| compound | case | method | remark | stable defect charge at EF = EV of 1L-MoS2 [e] | ground-state defect charge q with εF at the monolayer MoS2 conduction-band minimum [e] |
|---|---|---|---|---|---|
| H interstitial near the amorphous SiO2/monolayer MoS2 interface | 0.4 Å into the monolayer MoS2 from interface 2, bonded to 1 O at charge +1, bonded to 1 S at charge -1 | HSE06+D3(BJ) | one site in one model; shallow levels aren't counted | 1 | -1 |
| S on O's site near the interface of amorphous HfO2 on monolayer MoS2 | 1.4 Å into the amorphous HfO2 from interface 2, at a site bonded to 4 Hf | r2SCAN+rVV10 | one site in one model; shallow levels aren't counted; includes a wider rearrangement of the stack | 2 | 0.00 |